Calculated properties

## CoMnB8 (#18)
DFT-r2SCAN results
maximum atomic magnetic moment μ_max: 1.17 μ_B
spontaneous magnetization: 0.40 T
Fermi-level spin polarization magnitude: 56 %
ferromagnetic stabilization energy relative to the lowest competing magnetic order: 15 meV per magnetic atom

## MnBe2F6 (#15)
r²SCAN+U results
calculated band gap: 4.92 eV